Simulation summary

1. LaPt₃Sb(100) slab in I4mm, 8.3 Å slab: DFT (r2SCAN) surface energy 1.00 J/m²
2. Rh₅Pd(110) slab in P4/mmm, 3.8 Å slab: DFT-PBEsol surface energy 2.66 J/m²
3. TaIrCo(101̄0) slab in P6₃/mmc, 3.7 Å slab: vdW-DF-cx (remark: doubtful: it includes the strain energy of another functional's geometry) surface energy 2.94 J/m²
4. AgTlO₂(112̄0) slab in R3̄m, 12.0 Å slab: HSE03 (remark: doubtful: it includes the strain energy of another functional's geometry) surface energy 0.51 J/m²
5. VMo₃(110) slab in Fm3̄m, 8.7 Å slab: HISS (remark: doubtful: it includes the strain energy of another functional's geometry) surface energy 3.43 J/m²
6. ScNiGe(010) slab in Pnma, 6.1 Å slab: DFT (LDA) (remark: doubtful: it includes the strain energy of another functional's geometry) surface energy 2.18 J/m²
7. SrNbIr(100) slab in P4/nmm, 9.1 Å slab: PET-OMat-S (machine-learned potential) surface energy 1.14 J/m²
8. InAlBSb3 in Cm, (010) surface, 8.3 Å film: DFT (LDA) (remark: doubtful: it includes the strain energy of another functional's geometry) surface energy 0.59 J/m²
9. Cs₂Se(010) slab in Fdd2, 9.6 Å slab: DFT-PBEsol surface energy 0.07 J/m²
10. ordered Sr₀.₅Ca₀.₅O(110) slab in P4/mmm, 17.4 Å slab: rigid-ion Morse (force field) surface energy 0.61 J/m²
11. HfTa₄C₅(110) slab in I4/mmm, 8.9 Å slab: GAM (remark: doubtful: it includes the strain energy of another functional's geometry) surface energy 1.14 J/m²
12. Ta2NbC3 in P-3m1, (10-10) surface, 10.9 Å film: MS1 (remark: doubtful: it includes the strain energy of another functional's geometry) surface energy 3.24 J/m²
13. FeAuSb₄(010) slab in P2₁/c, 12.8 Å slab: HSE12 (remark: doubtful: it includes the strain energy of another functional's geometry) surface energy 0.13 J/m²
14. Co₃Si₂(101̄0) slab in P3̄m1, 9.7 Å slab: DFT (LDA) (remark: doubtful: it includes the strain energy of another functional's geometry) surface energy 3.62 J/m²
15. BaUTe₄(100) slab in C2/m, 6.1 Å slab: MACE-MPA-0 (machine-learned potential) surface energy 0.33 J/m²
16. SrPd₂Al(100) slab in Pmmn, 8.6 Å slab: r²SCAN+rVV10 (remark: doubtful: it includes the strain energy of another functional's geometry) surface energy 1.24 J/m²